DFT results

An Al atom (in C4H10Al; bonded to 2 C, and to 2 N of the surface) of reacted AlEt3 (split into C4H10Al (on Al and N) and C2H5 (on Al)) on bare (10-10) face of AlN (adsorbed at an areal density of 1.08/nm²) was studied in HSE06 ΔSCF on r²SCAN+rVV10 geometries (remark: its lab check passed, but had no case like this; its calibration, in a metal, may not carry over; other products may be lower), where its Al 2p3/2 core-level binding energy (CLBE, from the surface's pre-adsorption vacuum level, aligned to one measured peak) equals 78.38 eV.